Relaxed structures from a DFT study of interstitial Cu at the As core of the 90° Shockley partial in AlAs (F-43m)

They can include metastable forms and reference structures, such as a clean host or a free molecule. Learned potentials proposed many of the starting structures, and made any amorphous part.

The defect in the dipole's cell (Al288As288Cu, net moment 1 μB), relaxed in r2SCAN:
577
Lattice="19.6482 -19.728 0.0167 22.0094 19.728 -0.0284 0 0 16.0645" pbc="T T T"
As 20.445 -16.853 0.026
Al 22.743 -16.023 0.023
As 15.688 -13.554 0.021
As 22.639 -13.56 0.013
Al 18.016 -12.731 0.018
As 10.99 -10.266 0.027
As 17.981 -10.268 0.012
Al 20.304 -9.45 0.008
As 20.338 -6.987 0.006
Al 22.656 -6.163 0.001
Al 29.541 -6.223 0.014
Al 8.612 -6.122 0.022
Al 15.717 -6.146 0.002
As 29.61 -3.753 0.007
As 36.285 -3.797 0
As 8.521 -3.667 0.024
Al 3.823 -2.865 0.022
Al 18.205 -2.868 0
Al 1.136 0.42 0.045
Al 7.936 0.402 0.043
As 35.494 2.828 0.028
As 21.191 2.879 -0.007
Al 23.516 3.719 -0.008
Al 37.821 3.712 0.005
Al 16.687 3.76 -0.005
As 30.655 6.108 0.025
As 16.755 6.202 0.001
As 23.632 6.176 -0.003
Al 19.049 7.007 -0.002
Al 25.959 6.996 0.007
Al 32.997 6.974 0.01
As 19.067 9.458 0.005
As 25.999 9.457 0.003
Al 14.458 10.217 0.018
Al 21.367 10.284 -0.001
Al 28.324 10.288 0.016
As 21.327 12.742 0
As 28.3 12.75 0
Al 16.725 13.483 -0.002
Al 23.634 13.567 -0.003
As 23.522 16.024 -0.007
Al 18.895 16.828 -0.008
As 3.464 -0.417 0.09
Al 30.589 3.627 0.096
As 14.433 12.664 0.057
Al 31.931 -3.03 0.203
Al 13.976 0.616 0.251
As 32.509 -0.634 0.771
Al 11.653 0.605 1.362
As 34.798 -0.621 1.798
As 12.259 -3.576 1.862
As 28.825 -0.478 1.918
Al 24.354 0.429 1.935
As 10.971 2.931 1.922
As 16.988 -16.844 2.034
Al 19.301 -16.014 2.033
As 19.179 -13.556 2.024
As 26.069 -13.527 1.993
Al 14.485 -12.758 2.028
Al 21.491 -12.737 2.019
As 14.477 -10.277 2.019
As 21.453 -10.277 2.013
As 28.338 -10.281 1.994
Al 23.76 -9.451 2.011
Al 30.654 -9.532 2.004
Al 9.83 -9.397 2.038
Al 16.815 -9.446 2.021
As 30.644 -7.098 2.007
As 16.854 -6.977 2.023
As 23.786 -6.993 2.006
As 9.843 -6.906 2.027
Al 19.191 -6.16 2.015
Al 26.096 -6.19 2.001
Al 12.193 -6.059 1.957
As 5.037 -3.671 2.038
As 19.324 -3.697 2.017
As 26.189 -3.726 1.991
Al 35.162 -3.056 2.03
Al 21.661 -2.861 2
Al 28.495 -2.942 2.001
Al 14.701 -2.815 1.987
As 22.009 -0.409 1.985
Al 17.541 0.411 2.031
Al 39.337 0.431 2
As 4.234 2.868 2.01
As 17.766 2.872 2.005
As 24.687 2.878 1.987
Al 34.206 3.588 2.024
Al 20.066 3.71 2.006
Al 27.049 3.685 2.002
Al 6.496 3.753 1.968
Al 13.236 3.793 1.969
As 34.152 6.084 2.009
As 13.298 6.229 2.002
As 20.177 6.169 2.008
As 27.141 6.152 2.005
Al 8.718 7.006 1.957
Al 15.605 6.988 2.009
Al 22.484 7.004 2.008
Al 29.486 6.964 2.042
As 15.613 9.431 2.023
As 29.517 9.448 2.018
As 22.521 9.464 2.01
Al 17.907 10.256 2.015
Al 24.838 10.293 2.011
As 17.867 12.71 2.021
As 24.812 12.755 2.009
Al 20.158 13.548 2.009
Al 27.133 13.595 2.012
As 20.042 16.006 2.004
Al 22.33 16.849 1.997
As 22.004 19.304 2.004
Al 32.937 -6.324 2.11
Al 7.363 -2.792 2.067
As 15.27 -0.422 2.064
Al 4.661 0.424 2.071
As 31.759 2.784 2.124
As 32.9 -3.889 2.234
As 7.038 -0.344 2.187
Al 31.054 0.412 2.427
As 11.796 -0.389 3.677
Al 11.204 -2.76 3.932
As 38.131 -0.424 3.947
Al 27.697 0.404 3.89
Al 35.758 0.411 3.94
As 20.45 -16.853 4.038
Al 22.751 -16.026 4.036
As 15.681 -13.565 4.031
As 22.633 -13.569 4.026
Al 18.01 -12.74 4.029
Al 24.931 -12.747 4.017
As 10.993 -10.274 4.038
As 17.98 -10.278 4.024
As 24.884 -10.294 4.015
Al 20.303 -9.457 4.02
Al 27.188 -9.502 4.006
Al 13.319 -9.399 4.019
As 27.181 -7.062 4.009
As 20.34 -6.995 4.016
As 13.338 -6.91 3.997
Al 29.497 -6.352 4.013
Al 22.655 -6.166 4.011
Al 15.697 -6.121 4.029
Al 8.687 -6.007 4.039
As 29.485 -3.931 3.987
As 15.8 -3.655 4.037
As 22.778 -3.705 4.004
As 8.718 -3.493 4.045
Al 3.796 -2.872 4.035
Al 18.181 -2.851 4.022
Al 25.093 -2.883 3.994
As 3.451 -0.421 4.028
As 25.393 -0.425 3.969
Al 1.131 0.421 4.019
Al 14.091 0.392 4.038
Al 20.909 0.424 4.025
As 28.211 2.833 4.021
As 14.325 2.864 3.963
As 21.206 2.877 4.009
As 35.453 2.857 4.016
As 7.569 3.011 4.002
Al 16.62 3.689 4.004
Al 23.532 3.713 4
Al 37.799 3.701 4.002
Al 9.869 3.78 3.952
As 16.722 6.149 4.017
As 9.86 6.226 3.959
As 23.649 6.176 4.009
Al 12.157 7.01 4.005
Al 19.022 6.978 4.015
Al 25.977 7.003 4.012
Al 32.995 6.965 4.022
As 12.151 9.446 4.011
As 19.051 9.436 4.021
As 26.025 9.474 4.014
Al 14.466 10.201 4.04
Al 21.352 10.273 4.017
Al 28.356 10.319 4.021
As 21.314 12.732 4.018
As 28.364 12.805 4.012
Al 16.72 13.502 4.038
Al 23.62 13.56 4.013
As 23.501 16.017 4.007
Al 18.88 16.848 4.003
As 36.28 -3.77 4.069
As 18.572 -0.409 4.079
Al 30.616 3.637 4.124
As 30.648 6.116 4.071
As 14.45 12.634 4.079
Al 31.701 -3.06 4.223
Al 8.055 0.613 4.279
As 31.17 -0.637 4.7
Al 10.374 0.603 5.388
As 28.882 -0.637 5.759
As 10.984 2.936 5.94
As 16.962 -16.852 6.038
Al 19.283 -16.027 6.042
As 19.168 -13.566 6.039
As 26.065 -13.529 6.039
Al 14.519 -12.72 6.04
Al 21.483 -12.747 6.035
As 14.494 -10.251 6.024
As 21.442 -10.287 6.031
As 28.337 -10.284 6.015
Al 23.749 -9.464 6.021
Al 30.647 -9.513 6.037
Al 9.832 -9.401 6.045
Al 16.829 -9.439 6.031
As 30.636 -7.077 6.042
As 16.867 -6.977 6.023
As 23.767 -7.009 6.021
As 9.843 -6.911 6.043
Al 19.201 -6.161 6.024
Al 26.077 -6.224 6.017
Al 12.191 -6.06 6.026
As 26.143 -3.77 6.008
As 5.012 -3.702 6.031
As 19.335 -3.703 6.018
As 12.25 -3.573 6.026
Al 28.453 -3.058 5.984
Al 21.67 -2.867 6.016
Al 7.325 -2.809 6.035
As 34.805 -0.458 5.974
As 22.03 -0.419 6.022
Al 24.344 0.436 5.994
Al 39.3 0.418 5.974
As 4.222 2.873 6.033
As 17.742 2.867 6.017
As 24.675 2.885 6.013
Al 13.27 3.727 5.981
Al 20.055 3.697 6.012
Al 27.025 3.701 6.003
Al 6.494 3.751 6.035
As 13.293 6.179 6
As 20.171 6.16 6.02
As 27.134 6.164 6.025
As 34.201 6.162 6.029
Al 8.718 6.999 5.979
Al 15.594 6.973 6.027
Al 22.481 6.993 6.015
As 15.609 9.42 6.048
As 22.518 9.453 6.021
As 29.513 9.462 6.037
Al 17.904 10.249 6.03
Al 24.834 10.28 6.019
As 17.87 12.701 6.04
As 24.802 12.74 6.017
Al 20.155 13.558 6.023
Al 27.121 13.573 6.013
As 20.037 16.02 6.015
Al 22.327 16.858 6.013
As 22.007 19.316 5.993
Al 32.938 -6.306 6.091
Al 35.108 -2.923 6.052
Al 14.662 -2.793 6.064
As 6.756 -0.411 6.108
Al 4.484 0.412 6.072
Al 17.373 0.42 6.072
As 31.94 2.841 6.136
Al 34.282 3.697 6.058
Al 29.475 6.984 6.058
As 32.897 -3.873 6.154
As 14.99 -0.347 6.186
Al 32.535 0.443 6.384
As 10.227 -0.406 7.684
Al 10.84 -2.785 7.94
As 25.543 -0.425 7.942
Al 27.928 0.391 7.89
As 15.687 -13.558 8.05
As 22.633 -13.566 8.044
Al 18.013 -12.733 8.049
Al 24.922 -12.709 8.033
As 17.98 -10.27 8.043
As 24.89 -10.261 8.032
Al 20.303 -9.451 8.04
Al 27.201 -9.475 8.022
Al 13.329 -9.425 8.036
As 13.368 -6.953 8.012
As 20.337 -6.988 8.038
As 27.208 -7.025 8.028
Al 29.516 -6.255 8.044
Al 22.655 -6.165 8.032
Al 15.718 -6.146 8.034
As 29.553 -3.804 8.028
As 36.257 -3.762 8.048
As 15.85 -3.69 8.028
As 22.783 -3.7 8.027
Al 3.818 -2.863 8.05
Al 18.209 -2.868 8.031
Al 25.105 -2.873 8.013
As 18.579 -0.426 8.024
As 38.248 -0.426 8.005
Al 20.895 0.424 8.01
Al 35.912 0.364 8.015
As 28.224 2.839 7.996
As 35.482 2.828 8.043
As 7.632 2.876 8.015
As 21.192 2.877 8.023
As 14.405 3.015 8.015
Al 23.517 3.716 8.016
Al 37.805 3.705 8.031
Al 9.887 3.765 7.954
Al 16.687 3.76 8.029
As 9.857 6.209 7.982
As 16.755 6.202 8.036
As 23.634 6.174 8.028
Al 12.162 6.982 8.009
Al 19.049 7.008 8.03
Al 25.961 6.993 8.029
Al 32.999 6.972 8.038
As 12.156 9.422 8.018
As 19.067 9.459 8.038
As 26 9.455 8.032
Al 21.366 10.288 8.029
Al 28.325 10.287 8.04
As 21.324 12.745 8.029
As 28.301 12.749 8.029
Al 16.709 13.515 8.038
Al 23.631 13.57 8.026
As 23.517 16.027 8.018
Al 18.872 16.842 8.024
As 20.437 -16.856 8.051
Al 22.736 -16.027 8.052
As 10.991 -10.268 8.058
Al 8.613 -6.122 8.053
As 8.521 -3.668 8.055
As 3.448 -0.417 8.112
Al 1.113 0.415 8.058
Al 7.936 0.402 8.074
Al 30.598 3.624 8.069
As 30.656 6.107 8.067
Al 14.456 10.223 8.054
As 14.426 12.669 8.093
Al 31.847 -3.034 8.182
Al 13.976 0.617 8.283
As 32.32 -0.67 8.516
Al 11.653 0.607 9.395
As 12.26 -3.575 9.893
As 26.069 -13.527 10.024
As 21.45 -10.28 10.046
As 28.34 -10.279 10.027
Al 23.756 -9.456 10.043
Al 30.655 -9.523 10.039
As 30.645 -7.087 10.041
As 23.779 -6.998 10.04
Al 19.194 -6.159 10.047
Al 26.087 -6.2 10.034
Al 12.195 -6.057 9.988
As 19.328 -3.696 10.05
As 26.17 -3.738 10.029
Al 28.476 -2.973 10.028
Al 21.665 -2.861 10.033
Al 14.702 -2.815 10.019
As 28.756 -0.506 9.987
As 34.783 -0.519 9.976
As 22.017 -0.41 10.016
Al 24.365 0.424 9.96
Al 39.337 0.423 10.024
As 4.231 2.868 10.039
As 10.971 2.932 9.955
As 17.767 2.871 10.036
As 24.681 2.876 10.016
Al 20.066 3.709 10.036
Al 27.035 3.688 10.013
Al 6.494 3.753 9.999
Al 13.236 3.795 10.002
As 34.168 6.095 10.041
As 13.298 6.231 10.035
As 20.178 6.168 10.038
As 27.138 6.154 10.034
Al 8.718 7.008 9.989
Al 15.604 6.992 10.043
Al 22.484 7.004 10.036
As 22.522 9.465 10.039
As 29.515 9.461 10.049
Al 17.906 10.262 10.044
Al 24.837 10.294 10.039
As 17.865 12.716 10.046
As 24.812 12.757 10.037
Al 20.156 13.554 10.038
Al 27.132 13.597 10.04
As 20.039 16.01 10.027
Al 22.327 16.85 10.024
As 22.007 19.304 10.029
As 16.985 -16.848 10.059
Al 19.296 -16.018 10.061
As 19.178 -13.559 10.055
Al 14.5 -12.75 10.06
Al 21.49 -12.74 10.051
As 14.482 -10.271 10.052
Al 9.834 -9.394 10.068
Al 16.82 -9.443 10.053
As 16.857 -6.975 10.055
As 9.844 -6.904 10.059
Al 32.933 -6.281 10.135
As 5.035 -3.669 10.066
Al 35.158 -2.926 10.073
Al 7.361 -2.791 10.097
As 15.271 -0.421 10.095
Al 4.654 0.423 10.095
Al 17.543 0.411 10.061
As 31.803 2.803 10.143
Al 34.271 3.604 10.06
Al 29.476 6.983 10.057
As 15.612 9.436 10.058
As 32.903 -3.838 10.217
As 7.032 -0.343 10.216
Al 31.019 0.319 10.215
As 11.797 -0.389 11.709
Al 27.679 0.418 11.948
Al 24.933 -12.745 12.049
As 24.887 -10.292 12.048
Al 27.191 -9.498 12.038
As 27.185 -7.056 12.043
As 13.34 -6.905 12.03
Al 29.5 -6.341 12.048
Al 22.656 -6.164 12.046
As 29.487 -3.914 12.032
As 22.778 -3.703 12.041
Al 25.094 -2.882 12.035
Al 11.204 -2.759 11.963
As 25.382 -0.42 12.013
As 38.234 -0.419 12.033
Al 1.137 0.421 12.045
Al 35.883 0.403 11.954
As 14.326 2.864 11.995
As 21.205 2.878 12.04
As 7.568 3.012 12.034
Al 16.621 3.689 12.036
Al 23.528 3.715 12.03
Al 37.827 3.71 12.038
Al 9.869 3.783 11.985
As 16.723 6.149 12.048
As 9.861 6.229 11.992
As 23.647 6.178 12.039
Al 12.158 7.015 12.038
Al 19.023 6.977 12.044
Al 25.972 7.01 12.04
As 19.053 9.434 12.047
As 12.153 9.453 12.045
As 26.022 9.479 12.044
Al 21.354 10.273 12.046
As 21.316 12.731 12.044
As 28.362 12.811 12.043
Al 23.622 13.56 12.042
As 23.502 16.017 12.035
Al 18.898 16.851 12.04
As 20.448 -16.852 12.068
Al 22.75 -16.026 12.067
As 15.694 -13.557 12.065
As 22.634 -13.569 12.058
Al 18.02 -12.734 12.062
As 10.998 -10.263 12.072
As 17.985 -10.272 12.057
Al 20.307 -9.454 12.054
Al 13.326 -9.392 12.051
As 20.341 -6.993 12.051
Al 15.7 -6.119 12.061
Al 8.686 -6.005 12.071
As 36.291 -3.762 12.074
As 15.801 -3.653 12.069
As 8.717 -3.491 12.076
Al 3.797 -2.872 12.064
Al 18.182 -2.85 12.053
As 3.456 -0.42 12.058
As 18.573 -0.408 12.109
Al 14.092 0.392 12.069
Al 20.91 0.424 12.054
As 28.182 2.856 12.053
As 35.497 2.853 12.058
Al 30.536 3.752 12.092
As 30.657 6.183 12.107
Al 33.028 6.981 12.054
Al 14.464 10.219 12.069
Al 28.352 10.327 12.053
As 14.448 12.658 12.103
Al 16.724 13.514 12.062
Al 31.725 -3.093 12.225
Cu 31.624 1.514 12.22
Al 8.052 0.614 12.308
As 31.173 -0.691 12.94
Al 10.372 0.603 13.418
As 28.836 -0.62 13.836
As 28.342 -10.277 14.047
As 26.148 -3.768 14.05
Al 28.455 -3.049 14.036
As 34.868 -0.475 13.981
Al 24.329 0.442 14.034
Al 39.376 0.428 14.026
As 10.983 2.936 13.971
As 17.743 2.867 14.049
As 24.666 2.891 14.046
Al 13.269 3.726 14.012
Al 20.056 3.698 14.045
Al 27.008 3.721 14.048
As 13.293 6.179 14.031
Al 8.72 7.004 14.012
Al 22.481 6.994 14.048
As 24.802 12.741 14.049
Al 27.121 13.574 14.047
As 20.053 16.011 14.047
Al 22.341 16.854 14.048
As 22.06 19.315 14.044
As 16.979 -16.848 14.082
Al 19.296 -16.021 14.079
As 19.175 -13.561 14.073
As 26.067 -13.525 14.072
Al 14.531 -12.713 14.072
Al 21.489 -12.743 14.068
As 21.447 -10.283 14.064
As 14.497 -10.246 14.057
Al 23.753 -9.461 14.054
Al 30.651 -9.504 14.07
Al 9.833 -9.396 14.08
Al 16.832 -9.435 14.064
As 30.646 -7.063 14.076
As 16.868 -6.975 14.056
As 23.772 -7.006 14.056
As 9.843 -6.907 14.075
Al 32.948 -6.293 14.125
Al 19.202 -6.159 14.058
Al 26.081 -6.221 14.053
Al 12.191 -6.058 14.058
As 5.012 -3.7 14.064
As 19.333 -3.701 14.051
As 12.25 -3.572 14.058
Al 21.667 -2.866 14.051
Al 35.151 -2.941 14.069
Al 7.325 -2.808 14.068
Al 14.662 -2.792 14.096
As 6.757 -0.41 14.14
As 22.02 -0.417 14.057
Al 4.485 0.413 14.105
Al 17.373 0.42 14.103
As 4.221 2.874 14.066
Al 34.353 3.709 14.081
Al 6.494 3.753 14.067
As 20.171 6.16 14.051
As 27.126 6.179 14.057
As 34.211 6.169 14.067
Al 15.594 6.975 14.056
Al 29.462 7.004 14.108
As 15.61 9.423 14.073
As 22.518 9.454 14.052
As 29.51 9.476 14.07
Al 17.908 10.243 14.057
Al 24.834 10.281 14.053
As 17.878 12.693 14.058
Al 20.163 13.551 14.055
As 32.92 -3.845 14.192
As 14.991 -0.347 14.218
As 32.007 2.839 14.221
Al 32.661 0.41 14.579
As 10.226 -0.406 15.715
Al 27.891 0.414 15.949
As 13.366 -6.953 16.045
Al 10.839 -2.784 15.972
As 25.523 -0.42 15.982
As 38.291 -0.434 16.039
Al 20.888 0.427 16.046
Al 35.985 0.385 15.96
As 7.632 2.877 16.047
As 28.214 2.855 16.025
As 14.405 3.014 16.047
Al 9.886 3.765 15.985
As 9.857 6.208 16.014
Al 12.163 6.98 16.04
As 12.157 9.42 16.048
Al 24.928 -12.701 16.066
As 24.9 -10.251 16.064
Al 27.211 -9.46 16.055
Al 13.328 -9.425 16.07
As 27.23 -7.004 16.062
As 15.848 -3.691 16.061
As 22.782 -3.698 16.061
Al 25.102 -2.871 16.051
As 18.575 -0.425 16.057
